Simulation summary

Formula  Space group  Method  Result
C3H8ClNO2  P21/c, no. 14  r²SCAN+rVV10  nearest neighbours (H–N) 1.03 Å; nearest neighbours (C–H) 1.09 Å; nearest neighbours (C–O) 1.21 Å; nearest neighbours (H–Cl) 2.08 Å
SnAuBa2  P4/mmm, no. 123  r2SCAN  nearest neighbours (Ba–Au) 3.50 Å; nearest neighbours (Ba–Sn) 3.64 Å
W2CrK3O9  P-3m1, no. 164  r²SCAN+U  nearest neighbours (W–O) 1.86 Å; nearest neighbours (Cr–O) 2.00 Å; nearest neighbours (K–O) 2.76 Å
Ge3MoF9  Cc, no. 9  r²SCAN+U  nearest neighbours (Ge–F) 1.77 Å; nearest neighbours (Mo–F) 2.01 Å
SiCl3F  Pnma  r²SCAN+rVV10  nearest neighbours (Si–F) 1.58 Å; nearest neighbours (Si–Cl) 2.01 Å
Ga3Mo4Hf2C3  C2/c, no. 15  r2SCAN  nearest neighbours (Mo–C) 2.10 Å; nearest neighbours (Hf–C) 2.26 Å; nearest neighbours (Mo–Ga) 2.75 Å
RhMnLaGe2  I-4m2, no. 119  r2SCAN  nearest neighbours (Mn–Ge) 2.52 Å; nearest neighbours (Rh–Ge) 2.52 Å; nearest neighbours (La–Ge) 3.23 Å
HfZr3Ru4  Pmmm  r2SCAN  nearest neighbours (Hf–Ru) 2.80 Å; nearest neighbours (Zr–Ru) 2.81 Å
Zn6Ca  Pnma, no. 62  r2SCAN  nearest neighbours (Zn–Zn) 2.48 Å; nearest neighbours (Ca–Zn) 3.00 Å
KCmSiSe4  P21, no. 4  r²SCAN+rVV10  nearest neighbours (Si–Se) 2.24 Å; nearest neighbours (Cm–Se) 2.95 Å; nearest neighbours (K–Se) 3.30 Å
SrMgCd2F8  P2/m  r2SCAN  nearest neighbours (Mg–F) 2.00 Å; nearest neighbours (Cd–F) 2.20 Å; nearest neighbours (Sr–F) 2.36 Å
Y2TbLi3S6  C2/m, no. 12  r2SCAN  nearest neighbours (Li–S) 2.73 Å; nearest neighbours (Y–S) 2.73 Å; nearest neighbours (Tb–S) 2.74 Å